Calculated properties

The (010) surface of Hg3SeTe2 (Imm2) (6.8 Å film) was studied in LDA (remark: doubtful: it includes the strain energy of another functional's geometry), where its surface energy γ equals 0.33 J/m^2.
the Ba2O4Sc (100) surface (#139) (film thickness 8.3 Å) was studied in PBEsol, where its surface energy γ equals 0.77 J/m^2.
the Ga2In2S3Se3 (100) surface (#5) (film thickness 14.3 Å) was studied in HSE06 (remark: doubtful: it includes the strain energy of another functional's geometry), where its surface energy γ equals 0.27 J/m^2.
The (010) surface of BiAs3Se6 (P21/m) (3.8 Å film) was studied in r2SCAN (remark: doubtful: it includes the strain energy of another functional's geometry), where its surface energy γ equals 0.10 J/m^2.
Within PBEsol, the AgAl (001) surface (#227) (film thickness 8.0 Å) is found to have a surface energy γ of 1.19 J/m^2.
the Au5Ba2Ga (100) surface (#107) (film thickness 13.0 Å) was studied in HSE12 (remark: doubtful: it includes the strain energy of another functional's geometry), where its surface energy γ equals 0.65 J/m^2.
the MoN2Ti3 (100) surface (#12) (film thickness 8.5 Å) was studied in HSE06 (remark: doubtful: it includes the strain energy of another functional's geometry), where its surface energy γ equals 1.78 J/m^2.
Within r2SCAN, the Cu2MnZn6 (010) surface (#12) (film thickness 5.7 Å) (remark: not the ground state) is found to have a surface energy γ of 1.29 J/m^2.
Within r2SCAN+D3(BJ), the (0001) surface of HfPd3 (R-3m) (11.5 Å film) is found to have a surface energy γ of 2.13 J/m^2.
Within SevenNet-l3i5 (machine-learned potential), the (001) surface of MgTi4N5 (Immm) (7.5 Å film) is found to have a surface energy γ of 2.53 J/m^2.
the AlCo3Zr2 (10-10) surface (#194) (film thickness 4.4 Å) was studied in PBEsol+SOC (remark: doubtful: it includes the strain energy of another functional's geometry), where its surface energy γ equals 2.49 J/m^2.
The (10-10) surface of Sc6AgTe2 (P-62m) (20.2 Å film) was studied in HSE06 (remark: doubtful: it includes the strain energy of another functional's geometry), where its surface energy γ equals 0.93 J/m^2.
The (110) surface of AuCu4 (I4/m) (12.4 Å film) was studied in PET-OMat-S (machine-learned potential), where its surface energy γ equals 1.53 J/m^2. Measurements on Cu0.8Au0.2 (alloy) find a mean surface energy of 1.16 J/m² (1123 K).
the Co2Ge2Lu (100) surface (#139) (film thickness 3.9 Å) was studied in r2SCAN, where its surface energy γ equals 1.81 J/m^2.
Within WC, the (110) surface of WIr (P4/mmm) (7.8 Å film) (remark: doubtful: it includes the strain energy of another functional's geometry) is found to have a surface energy γ of 3.94 J/m^2.
Within WC, the (11-20) surface of MgYCuP2 (P3m1) (4.0 Å film) (remark: doubtful: it includes the strain energy of another functional's geometry) is found to have a surface energy γ of 1.11 J/m^2.
Within MEAM (force field), the Fe7Mn (010) surface (#65) (film thickness 7.9 Å) is found to have a surface energy γ of 2.25 J/m^2.
the Al4Fe7Ga (10-10) surface (#164) (film thickness 3.5 Å) was studied in PBEsol, where its surface energy γ equals 2.47 J/m^2.
Within HSE06, the CuGaV2 (010) surface (#11) (film thickness 4.7 Å) (remark: doubtful: it includes the strain energy of another functional's geometry) is found to have a surface energy γ of 2.07 J/m^2.
the BaF6Os (11-20) surface (#148) (film thickness 3.7 Å) was studied in r2SCAN+D3(BJ)-ATM (remark: doubtful: it includes the strain energy of another functional's geometry), where its surface energy γ equals 0.34 J/m^2.
the N4NbZr4 (100) surface (#87) (film thickness 7.1 Å) was studied in r2SCAN+D3(BJ)+SOC (remark: doubtful: it includes the strain energy of another functional's geometry), where its surface energy γ equals 2.55 J/m^2.
Within PBEsol, the FeGaMnMo (110) surface (#216) (film thickness 8.2 Å) is found to have a surface energy γ of 2.51 J/m^2.
Within optB88-vdW, the Ba3Ca (110) surface (#123) (film thickness 16.9 Å) (remark: doubtful: it includes the strain energy of another functional's geometry) is found to have a surface energy γ of 0.39 J/m^2.
Within HSE06, the AlAsInSb (11-20) surface (#156) (film thickness 10.8 Å) is found to have a surface energy γ of 0.41 J/m^2.